Calculations on a substitutional Ga impurity at the Ti site (GaTi) in SnTiO₃ (tin titanium oxide) (P-1) (1/6 substitution) with vdW-DF-cx (remark: doubtful: it includes the strain energy of another functional's geometry) yield an energy of substitution of 4.7 eV.

With HSE06 hybrid DFT, we obtain for a substitutional O impurity at the N site (ON) (site 2 of 3) in YWN₃ (yttrium tungsten nitride) (Pm) (1/21 substitution) (remark: doubtful: it includes the strain energy of another functional's geometry) an energy of substitution of -2.5 eV.